DFT (PBE) predicts that Ta2N2SeS [P4mm] has a volume of 13.4 Å³/atom.